Computed values

Within r²SCAN ΔSCF on r²SCAN+rVV10 geometries, a surface Hf atom (bonded to 6 O, and to N of the adsorbate; 1.9 Å below the adsorbate-free surface's top heavy atom) beside intact adsorbed Hf(NMe2)4 on hydroxylated monoclinic HfO2(-111), with 2.3 terminal OH, 2.3 bridging OH and 2.3 H2O per nm² (coverage 0.76 per nm²) (remark: its lab check passed, but had no case like this; at best metastable, as a reacted form is lower; a bond of the surface opens; less sure for a transition metal in a compound) is found to have a ΔE$_B$(Hf 4f7/2) relative to the substrate line of 0.06 eV, an initial-state term of ΔE$_B$(Hf 4f7/2) relative to the substrate line of 0.09 eV and a final-state contribution to the Hf 4f7/2 core-level shift relative to the substrate peak of -0.03 eV.